DFT results

lead cadmium telluride PbCdTe₂ in R3m, #160 by revPBE → direction-averaged hole mass m_h (harmonic mean) 0.595 m_e
cesium iridium platinum fluoride Cs₄IrPtF₁₂ in P3̄m1, #164 by r²SCAN → largest atomic spin magnetic moment 0.534 Bohr magnetons
ordered Hf₀.₇₅Zr₀.₂₅Se₂, sheet, +0.75% biaxial strain in its plane by WC → EA 5.12 eV
InAlAs2 in P-4m2, on the lattice of InAlP2 by PBEsol → bulk modulus K 101 GPa
BaSrGa4Te8 in C2 by HSE06@PBE → computed minimum direct energy gap 1.257 eV
ordered Ge₀.₇₅Si₀.₂₅O₂ in P2/m, #10, +2% biaxial strain in the (100) plane, other dimensions held by rigid-ion Morse (force field) → strain energy 15.33 meV per atom, half-trace of the in-plane stress tensor (compression negative) 12.86 GPa
Ti-W compound TiW in Cmmm, #65 by EAM (force field) (remark: without LO-TO splitting) → maximum zone-center phonon frequency (no LO-TO splitting) 285 cm-1
GaCBr in P3̄m1, #164, on the lattice of GaCI by rev-vdW-DF2 → average nearest-neighbor distance 2.105 Å, mean distance between the bromine site and the 3 closest atoms 2.719 Å
CsSe₂O₆ in Fd3̄m, #227 by MACE-MPA-0 (machine-learned potential) → mean atomic volume 13.9 Å3/atom
thallium lead tin fluoride Tl₂PbSnF₆ in P4/mmm, #123 by SevenNet-0 (machine-learned potential) → min. optical phonon freq. at Γ (imag. as negative) -135.2 cm-1
GeS in F4̄3m, #216 by r2SCAN+rVV10 → total energy with respect to the Pnma structure 451.5 meV per atom
calcium manganese oxide Ca₃Mn₂O₇ in Cmcm, #63, -3.6% biaxial strain in the (001) plane, other dimensions held by PBEsol (remark: doubtful) → strain energy 41.73 meV per atom
SnGe4Si in P3m1 by PET-OMat-S (machine-learned potential) → min. optical phonon freq. at Γ (imag. as negative) 43.74 cm-1
KTlI2 in P4/mmm by PBE (remark: doubtful) → direction-averaged hole mass m_h (harmonic mean) 0.831 m_e
ordered Cd₀.₅Zn₀.₅S in P3m1, #156, -1.2% biaxial strain in the (0001) plane by mBJ → computed band gap 2.86 eV
Fe-Pd-Pt compound FePd₂Pt in Fmmm, #69, spins alternating (100) planes by PBE → density of electronic states g(E) within roughly 0.4 eV on either side of the Fermi level 1.023 states/eV per atom, largest atomic spin magnetic moment 3.237 Bohr magnetons, total energy with respect to the ferromagnetically initialised solution 70.81 meV per Fe atom